{"compound": "4H-SiC", "space_group": "P63mc", "system": "Al on C's site, 4H polytype, hexagonal (h) C site, charge +4, 1 unpaired electron, Al relaxed off the site, like an interstitial beside a vacancy", "method": "DFT-PBEsol", "remark": "rough, as its electronic state depends on the k-points; sensitive to a small gap between the defect's levels", "longitudinal force constant between Al and each of the 3 nearest C atoms neighboring it or its starting site [eV/Å²]": 7.4, "radial force constant for the shortest Al–Si contact (counting Si atoms neighbouring Al or its unrelaxed site) [eV/Å²]": 9.5, "k_stretch(Al–Si) for the 2nd–3rd nearest Si neighbouring Al or its starting site [eV/Å²]": 8.7, "Al–Si stretching force constant for the 4th nearest Si among the neighbors of Al and of its initial site [eV/Å²]": 0.4}